Computed values

Q: What does PBEsol give for a (001) MgO/ZnO superlattice in the rock-salt structure (3 and 1 cation planes in turn, stress-free, space group P4/mmm) (remark: not checked against measurements)?
A: The theoretical energy band gap is 2.57 eV.

Task: estimate the HSE06 on r2SCAN+rVV10 geometries result for Ruddlesden-Popper Sr5Ti4O13 with 1 Sn for Ti in 2 formula units (stress-free, space group C2) (remark: not checked against measurements).
Answer: theoretical energy band gap 3.38 eV

Task: estimate the HSE06 on r2SCAN+rVV10 geometries result for wurtzite Zn0.67Mg0.33O doped with 8.33% Ca on the cation sites (stress-free, one quasi-random Zn28Mg16Ca4O48 cell, uniform polarization reversal through the layered hexagonal structure).
Answer: theoretical energy band gap (at the transition state) 3.46 eV

Task: estimate the HSE06 on r2SCAN+rVV10 geometries result for wurtzite AlN co-doped with Sr (12.5% of cation sites) and Ge (12.5% of cation sites) (stress-free, one quasi-random Al36Sr6Ge6N48 cell, lowest unconstrained path found for polarization reversal in 48 formula units).
Answer: theoretical energy band gap (at the transition state) 2.44 eV

Task: estimate the HSE06 on r2SCAN+rVV10 geometries result for the polar Pca2₁ phase of Hf0.5Zr0.5O2 with 3.12 cat.% Ba and compensating vacancies on 1.56% of O sites ((001) film at -2% biaxial strain, one quasi-random Zr16Hf15BaO63 cell, lowest unconstrained path found for polarization reversal in 32 formula units).
Answer: theoretical energy band gap (at the transition state) 5.50 eV

Task: estimate the HSE06 on r2SCAN+rVV10 geometries result for polar orthorhombic (Pca21) HfO2 with Sn on 6.25% of the cation sites ((001) film at 0% biaxial strain, one quasi-random Hf30Sn2O64 cell, uniform polarization reversal with oxygen crossing the cation planes, through Pbcm).
Answer: theoretical energy band gap (at the transition state) 5.49 eV

Task: estimate the LDA result for t-phase ZrO2 (P42/nmc) with 12.5% Y (cation-site basis) and 3.12% compensating O vacancies (O-site basis) (clamped to the polar phase's (111) plane at -2% biaxial strain, in its own lowest orientation, one quasi-random Zr28Y4O62 cell) (remark: not checked against measurements).
Answer: theoretical energy band gap (counting any defect levels) 3.89 eV

Q: What does HSE06 on r2SCAN+rVV10 geometries give for polar orthorhombic (Pca21) Hf0.5Zr0.5O2 with N on 3.12% of the anion sites and compensating vacancies on 1.56% of the O sites ((001) film at -2% biaxial strain, one quasi-random Hf16Zr16O61N2 cell, uniform polarization reversal through the tetragonal structure)?
A: The theoretical energy band gap (at the transition state) is 4.87 eV.

Q: What does HSE06 on r2SCAN+rVV10 geometries give for wurtzite Al0.75Sc0.25N co-doped with Ca (4.17% of cation sites) and Hf (4.17% of cation sites) (stress-free, one quasi-random Al32Sc12Hf2Ca2N48 cell, lowest unconstrained path found for polarization reversal in 48 formula units)?
A: The theoretical energy band gap (at the transition state) is 3.93 eV.

Q: What does PBEsol give for TiO2 in the rutile structure with 4 Sb in place of Ti and 1 vacant Ti site for every 12 formula units (lowest arrangement found, stress-free, space group Pmm2) (remark: not checked against measurements; the rutile cell can't hold a distortion that may lower it; its symmetry isn't settled)?
A: The theoretical energy band gap is 1.81 eV.

Q: What does HSE06 on r2SCAN+rVV10 geometries give for polar orthorhombic (Pca21) HfO2 with Ti on 12.5% of the cation sites ((111) film at -2% biaxial strain, one quasi-random Hf28Ti4O64 cell, uniform polarization reversal with the polar and spacer layers swapping roles)?
A: The theoretical energy band gap (at the transition state) is 4.93 eV.

Task: estimate the r2SCAN+rVV10 result for GaN with dual cation substitution by Mg (16.7%) and Zr (16.7%) in the layered-hexagonal (h-BN-type) phase, layers held planar (clamped to the wurtzite phase's (0001) plane at -2% biaxial strain, one quasi-random Ga32Mg8Zr8N48 cell) (remark: the same calculation in HSE06 missed its lab check).
Answer: theoretical energy band gap (counting any defect levels) 2.01 eV

Q: What does r2SCAN give for antipolar Pbca-Hf0.75Zr0.25O2 with 6.25% of the host cations replaced by germanium (stress-free, one quasi-random Hf23Zr7Ge2O64 cell) (remark: not checked against measurements)?
A: The theoretical energy band gap (counting any defect levels) is 4.04 eV.

Q: What does HSE06 on r2SCAN+rVV10 geometries give for polar orthorhombic (Pca21) ZrO2 with Be on 3.12% of the cation sites and compensating vacancies on 1.56% of the O sites ((001) film at 0% biaxial strain, one quasi-random Zr31BeO63 cell, uniform polarization reversal with the polar and spacer layers swapping roles)?
A: The theoretical energy band gap (at the transition state) is 5.57 eV.

Q: What does HSE06 on r2SCAN+rVV10 geometries give for ZnO:Ca (41.7 cat%), layered hexagonal structure with the layers fixed flat (stress-free, one quasi-random Zn28Ca20O48 cell) (remark: this method missed its lab check)?
A: The theoretical energy band gap (counting any defect levels) is 3.31 eV.

Q: What does DD-PBE0 on r2SCAN+rVV10 geometries give for perovskite SrZrO3 with 1 Sc for Zr and 1 interstitial H in 8 formula units (lowest arrangement found, stress-free, space group P1) (remark: not checked against measurements)?
A: The theoretical energy band gap is 5.78 eV.

Task: estimate the r2SCAN result for t-phase HfO2 (P42/nmc) with 6.25% Y (cation-site basis) and 1.56% compensating O vacancies (O-site basis) (clamped to the polar phase's (001) plane at 0% biaxial strain, in its own lowest orientation, one quasi-random Hf30Y2O63 cell) (remark: not checked against measurements; the tetragonal cell is distorted, and is tetragonal only on average).
Answer: theoretical energy band gap (counting any defect levels) 4.91 eV

Q: What does HSE06 on r2SCAN+rVV10 geometries give for a bilayer of GaSe-type Ga2SSe (Se-Ga-Ga-S from the bottom) on HfS2 in AbC AccA stacking (sites lettered from the bottom, anions in capitals, strained to a common lattice) (remark: not checked against measurements)?
A: The theoretical energy band gap is 1.48 eV.

Task: estimate the HSE06 on r2SCAN+rVV10 geometries result for Mg-doped m-Hf0.5Zr0.5O2 (P21/c), 6.25 cat% Mg, with 3.12% compensating O vacancies (clamped to the polar phase's (111) plane at -2% biaxial strain, in its own lowest orientation, one quasi-random Hf15Zr15Mg2O62 cell) (remark: not checked against measurements; the monoclinic phase is strongly distorted).
Answer: theoretical energy band gap (counting any defect levels) 5.47 eV

Task: estimate the HSE06 result for tetragonal (P42/nmc) Hf0.25Zr0.75O2 with Mg on 6.25% of the cation sites and compensating vacancies on 3.12% of the O sites (stress-free, one quasi-random Zr23Hf7Mg2O62 cell) (remark: not checked against measurements; the tetragonal cell is distorted, and is tetragonal only on average).
Answer: theoretical energy band gap (counting any defect levels) 5.73 eV

Q: What does r2SCAN+rVV10 give for non-polar orthorhombic (Pbcn) Hf0.75Zr0.25O2 with Gd on 6.25% of the cation sites and compensating vacancies on 1.56% of the O sites (stress-free, one quasi-random Hf23Zr7Gd2O63 cell) (remark: not checked against measurements; 4f levels left out)?
A: The theoretical energy band gap (counting any defect levels) is 3.98 eV.

Q: What does r2SCAN+rVV10 give for Mg-doped m-ZrO2 (space group P21/c), 3.12 cat.% Mg, with 1.56% compensating and 1.56% uncompensated vacancies on the O sites (stress-free, one quasi-random Zr31MgO62 cell) (remark: not checked against measurements)?
A: The theoretical energy band gap (counting any defect levels) is 1.80 eV.

Task: estimate the LDA result for lanthanum- and potassium-codoped perovskite SrHfO3, 1 La and 1 K for Sr per 8 formula units (lowest arrangement found, stress-free, space group Pm) (remark: not checked against measurements).
Answer: theoretical energy band gap 4.16 eV

Q: What does HSE06 on r2SCAN+rVV10 geometries give for vacancy-compensated Sc-doped Zn0.67Mg0.33O in the layered hexagonal phase, kept flat, with 4.17% Sc and 2.08% vacancies per cation site (stress-free, one quasi-random Zn29Mg16Sc2O48 cell) (remark: this method missed its lab check)?
A: The theoretical energy band gap (counting any defect levels) is 3.21 eV.

Task: estimate the HSE06 on r2SCAN+rVV10 geometries result for wurtzite ZnO doped with 25% Ca on the cation sites ((0001) film at 0% biaxial strain, one quasi-random Zn36Ca12O48 cell, lowest unconstrained path found for polarization reversal in 48 formula units).
Answer: theoretical energy band gap (at the transition state) 3.15 eV

Task: estimate the PBEsol result for the polar Pca2₁ phase of HfO2 with 6.25 cat.% Er and compensating vacancies on 1.56% of O sites (clamped to the polar phase's (111) plane at +2% biaxial strain, in its own lowest orientation, one quasi-random Hf30Er2O63 cell) (remark: not checked against measurements; 4f levels left out).
Answer: theoretical energy band gap (counting any defect levels) 3.50 eV

Q: What does HSE06 on r2SCAN+rVV10 geometries give for the polar Pca2₁ phase of ZrO2 with 6.25 cat.% Ca and compensating vacancies on 3.12% of O sites (clamped to the polar phase's (001) plane at +2% biaxial strain, in its own lowest orientation, one quasi-random Zr30Ca2O62 cell) (remark: not checked against measurements)?
A: The theoretical energy band gap (counting any defect levels) is 5.23 eV.

Q: What does HSE06 on r2SCAN+rVV10 geometries give for the antipolar Pbca phase of Hf0.5Zr0.5O2 (clamped to the polar phase's (101) plane at +3% biaxial strain, in its own lowest orientation, one quasi-random Hf16Zr16O64 cell) (remark: not checked against measurements)?
A: The theoretical energy band gap is 5.47 eV.

Q: What does HSE06 on r2SCAN+rVV10 geometries give for the polar Pca2₁ phase of ZrO2 with 6.25 cat.% Nd and compensating vacancies on 1.56% of O sites ((111) film at -2% biaxial strain, one quasi-random Zr30Nd2O63 cell, uniform polarization reversal through the tetragonal structure) (remark: 4f levels left out)?
A: The theoretical energy band gap (at the transition state) is 5.00 eV.

Q: What does HSE06 on r2SCAN+rVV10 geometries give for wurtzite GaN co-doped with Mg (12.5% of cation sites) and Ge (12.5% of cation sites) (stress-free, one quasi-random Ga36Mg6Ge6N48 cell, uniform polarization reversal through the layered hexagonal structure)?
A: The theoretical energy band gap (at the transition state) is 2.37 eV.

Task: estimate the HSE06 on r2SCAN+rVV10 geometries result for wurtzite Al0.67Sc0.33N in which Zn replaces 2.08% of the cations and O replaces 2.08% of the anions (stress-free, one quasi-random Al31Sc16ZnN47O cell) (remark: this method missed its lab check).
Answer: theoretical energy band gap (counting any defect levels) 4.45 eV

Task: estimate the HSE06 on r2SCAN+rVV10 geometries result for a bilayer of SnSSe (Se-Sn-S from the bottom) on PtSe2 in AbC BcA stacking (sites lettered from the bottom, anions in capitals, strained to a common lattice) (remark: not checked against measurements).
Answer: theoretical energy band gap 1.21 eV